Simulation summary

Q: What does r2SCAN meta-GGA give for NdMg3 (Fm-3m)?
A: The neodymium 5d occupation number per atom is 3.4 and the occupied Nd 5d band centre relative to EF is -1.44 eV.

Task: estimate the r2SCAN+rVV10 result for monoclinic Tl₆TeI₂Cl₂ (C2/m).
Answer: thallium 6s occupation number per atom 1.9, normalized first moment of the occupied Tl 6s projected density of states about the VBM -4.60 eV, thallium 6p occupation number per atom 1.0, tellurium 5s occupation number per atom 1.7, normalized first moment of the occupied Te 5s projected density of states about the VBM -9.99 eV and tellurium 5p occupation number per atom 4.4

Q: What does r2SCAN meta-GGA give for TiCo4Rh (F-43m)?
A: The titanium 3d occupation number per atom is 2.9, the occupied Ti 3d band centre relative to EF is -2.29 eV, the cobalt 3d occupation number per atom is 7.7, the occupied Co 3d band centre relative to EF is -3.15 eV, the rhodium 4d occupation number per atom is 8.4 and the occupied Rh 4d band centre relative to EF is -2.93 eV.

Task: estimate the r2SCAN+rVV10 result for KAg3Cl4 (I-42m).
Answer: potassium 3p occupation number per atom 6.0, normalized first moment of the occupied K 3p projected density of states about the VBM -12.92 eV, silver 4d occupation number per atom 9.9, normalized first moment of the occupied Ag 4d projected density of states about the VBM -2.60 eV, chlorine 3p occupation number per atom 5.6 and normalized first moment of the occupied Cl 3p projected density of states about the VBM -3.32 eV

Q: What does r2SCAN+rVV10 give for triclinic C₁₄H₁₂N₂O₄ (P-1)?
A: The nitrogen 2p occupation number per atom is 3.6 and the normalized first moment of the occupied N 2p projected density of states about the VBM is -3.81 eV.

Task: estimate the r2SCAN meta-GGA result for Lu2WO6 (C2/c).
Answer: lutetium 5d occupation number per atom 1.1, normalized first moment of the occupied Lu 5d projected density of states about the VBM -3.46 eV, lutetium 4f occupation number per atom 14, normalized first moment of the occupied Lu 4f projected density of states about the VBM -2.26 eV, tungsten 5d occupation number per atom 3.1 and normalized first moment of the occupied W 5d projected density of states about the VBM -5.32 eV

Q: What does r2SCAN meta-GGA give for monoclinic Pd₄Pt₂Au₃ (C2/m)?
A: The palladium 4d occupation number per atom is 9.3, the occupied Pd 4d band centre relative to EF is -2.26 eV, the platinum 5d occupation number per atom is 9.0, the occupied Pt 5d band centre relative to EF is -2.68 eV, the gold 5d occupation number per atom is 9.7 and the occupied Au 5d band centre relative to EF is -4.07 eV.

Task: estimate the r2SCAN+rVV10 result for monoclinic SrGeSe₃ (C2/m).
Answer: germanium 4s occupation number per atom 1.3, normalized first moment of the occupied Ge 4s projected density of states about the VBM -9.56 eV, germanium 4p occupation number per atom 2.3, selenium 4p occupation number per atom 4.7 and normalized first moment of the occupied Se 4p projected density of states about the VBM -2.07 eV